strained cells' stresses (r2SCAN) run on ZnBe₂Se₃ (space group Cc, no. 9) finished: longitudinal modulus, as AMSET was given it = 135 GPa
DFT-r2SCAN run on CuAlSnS₄ (space group Imma, no. 74) finished: lattice thermal conductivity in its best direction at 300 K by the Boltzmann equation in r2SCAN = 6.59 W/(m K)
DFT-r2SCAN run on Ca₇Pd₂Au₂ (space group Imm2, no. 44) finished: bulk modulus = 40 GPa
DFT-r2SCAN run on YPdGa (space group Pnma, no. 62) finished: mean ε2 of the transitions between bands from 800 to 2500 nm = 40.9, mean absorption of a small sphere in water from 700 to 1350 nm = 5.6 μm² per μm³, mean absorption of a small sphere in water from 400 to 700 nm = 24.2 μm² per μm³
DFT-HSE06 run on Sr₂Cu₂ZnO₂S₂ (space group I4/mmm, no. 139) finished: calculated least direct gap = 2.37 eV, density = 5.39 g/cm³, energy above competing phases = 58 meV/atom
r2SCAN+rVV10 run on stannic sulfide (SnS₂) (space group Pa3̄, no. 205) finished: volume = 20.9 Å³/atom
DFT-r2SCAN run on Bi₆FeNb₃O₁₈ (100) surface (space group P1, no. 1) finished: surface energy = 0.86 J/m2
DFT-r2SCAN run on Pd₅Al₆ (space group P3̄m1, no. 164) finished: calculated band gap = 0.00 eV
Boltzmann equation in r2SCAN run on Ga2Si2O7 (space group P-1), temperature: 300 finished: mean lattice thermal conductivity at 300 K by the Boltzmann equation in r2SCAN = 14.13 W/(m K), lattice thermal conductivity in r2SCAN at 300 K in the worst direction = 11.04 W/(m K), ratio of the best direction's lattice thermal conductivity to the worst's at 300 K by the Boltzmann equation in r2SCAN = 1.50, mean width of the phonons, as a share of their frequency, at 300 K by the Boltzmann equation in r2SCAN = 1.47 %, share of the lattice thermal conductivity that is tunnelling between modes at 300 K by the Boltzmann equation in r2SCAN = 1.95 %
DFT-r2SCAN run on SmPdGa₃ (space group I4̄m2, no. 119) (remark: 4f moments left out) finished: magnetic moment = 0.00 μB/atom
DFT-r2SCAN run on calcium metagermanate (CaGeO₃) (space group C2/c, no. 15) finished: shear modulus = 41 GPa, Young's modulus = 108 GPa [measured: CaGeO3 (perovskite, Pnma): shear modulus = 109 GPa (isotropic aggregate value)]
DFT-r2SCAN run on ReP₃ (space group Pnma, no. 62) finished: magnetic moment = 0.00 μB/atom